| Formula | System | Method | Remark | NQCC C_Q for Ga-71 [MHz] | η (EFG) |
|---|---|---|---|---|---|
| low-density non-crystalline InGaZnO4 (mass density 5.24 g/cm³) | Ga atom (bonded to 4 O; 3.80 Å from the defect) at an O vacancy (charge 0; the missing O was bonded to 2 Ga and 1 Zn; nearest metals Zn at 1.5 Å, Ga at 1.5 Å, Ga at 2.6 Å, In at 3.3 Å and In at 3.8 Å) | r²SCAN | such values missed their lab check; a learned potential made the glass; includes a lasting rearrangement of the glass | 18.4 | 0.78 |